{"compound": "AlInY3", "space_group": "Cmcm", "method": "r2SCAN", "states at the Fermi level per eV per atom of its element (Y 4d)": 0.73, "states at the Fermi level per eV per atom of its element (In 5s)": 0.033, "states at the Fermi level per eV per atom of its element (In 5p)": 0.19, "states at the Fermi level per eV per atom of its element (Al 3p)": 0.22}
{"compound": "SrAgZn2", "space_group": "Pmn21", "method": "r2SCAN", "states at the Fermi level per eV per atom of its element (Sr 4d)": 0.69, "states at the Fermi level per eV per atom of its element (Ag 4d)": 0.039, "states at the Fermi level per eV per atom of its element (Zn 3d)": 0.006}
{"compound": "Ti4Mo3Ni", "space_group": "Pmmm", "method": "r2SCAN", "states at the Fermi level per eV per atom of its element (Ti 3d)": 0.91, "states at the Fermi level per eV per atom of its element (Mo 4d)": 1.12, "states at the Fermi level per eV per atom of its element (Ni 3d)": 0.37}
{"compound": "Sn3Au4MgBa2", "space_group": "P-4m2", "method": "r2SCAN", "states at the Fermi level per eV per atom of its element (Ba 5d)": 0.55, "states at the Fermi level per eV per atom of its element (Au 5d)": 0.088, "states at the Fermi level per eV per atom of its element (Sn 5s)": 0.037, "states at the Fermi level per eV per atom of its element (Sn 5p)": 0.52}